{"formula": "Mo", "sg": "Im-3m", "case": "ordered alloy with Bi on 1 of 16 Mo sites, neutral Mo15Bi cell of symmetry Pm-3m, in tension along [100], other stresses relaxed", "xc": "r²SCAN", "separation of the neighboring molybdenum atoms pulled apart most under tensile loading to 12.5% strain [Å]": 3.782, "separation of the neighboring molybdenum atoms pulled apart most under tensile loading to 13.5% strain [Å]": 3.827, "separation of the neighboring molybdenum atoms pulled apart most under tensile loading to 15% strain [Å]": 3.897, "separation of the neighboring molybdenum atoms pulled apart most under tensile loading to 17.5% strain [Å]": 4.002}